At the RPBE//r2SCAN+rVV10 level, the etch step (*O)SiF3 + HF(g) + NH3(g) → *OH + NH3(g) + SiF4(g) (HF breaking the last Si-O back bond, with NH3 as the proton's relay) on α-cristobalite SiO2(101) with 4.9 single silanols per nm² (1.63 nm² cell) (remark: not checked against measurements; a proton is already shared or passed in the adsorbed state) shows a total binding energy of the two coadsorbed reactants relative to the free molecules and surface (negative if bound) of -0.96 eV. According to rev-vdW-DF2//r2SCAN+rVV10, the etch step (*Ge)GeF3 + HF(g) + H2O(g) → *GeH + GeF4(g) + H2O(g) (HF breaking the last Ge-Ge back bond, with H2O as the proton's relay; once the site has reacted with 2 HF) on Ge(111) with a single hydrogen atom chemisorbed on each first-layer germanium atom (1.25 nm² cell) (remark: not checked against measurements) has a total binding energy of the two coadsorbed reactants relative to the free molecules and surface (negative if bound) of -0.95 eV and a ΔE_rxn (separated reactants → separated products, best site found) of 0.35 eV. At the r2SCAN+rVV10 level, the etch step (*N)2(*NH)SiF + HF(g) + H2O(g) → (*N)(*NH)SiF2 + *NH + H2O(g) (HF breaking the Si-N back bond (to *N), with H2O as the proton's relay) on amorphous Si3N4 surface with 4.3 F/nm² and 4.3 NH/nm² (at the Si that starts bonded to F at 1.59, N at 1.69, N at 1.80 and N at 1.84 Å, whose 1.80 Å bond breaks, 1.16 nm² cell) (remark: not checked against measurements; one patch of a glass that a learned potential made; one site of one small amorphous model; the surface is metastable, as it has a lower form) shows a total binding energy of the two coadsorbed reactants relative to the free molecules and surface (negative if bound) of -1.24 eV and a ΔE_rxn (separated reactants → separated products, best site found) of -2.29 eV. At the HSE06-D3(BJ)//r2SCAN+rVV10 with a ωB97M-V cluster correction level, the etch step (*Ge)2(*GeH)Si(OH) + HF(g) + HF(g) → (*Ge)2(*GeH)SiF + HF(g) + H2O(g) (HF replacing OH, with a second HF as the proton's relay) on (100)-oriented Si0.5Ge0.5 with every surface dimer passivated as Si–OH and Ge–H, on alternate sides of the dimer row (at the Si that starts bonded to O at 1.66, Ge at 2.39, Ge at 2.39 and Ge at 2.46 Å, whose 1.66 Å bond breaks, 1.22 nm² cell) (remark: not checked against measurements; one random arrangement of the alloy) shows a total binding energy of the two coadsorbed reactants relative to the free molecules and surface (negative if bound) of -1.28 eV.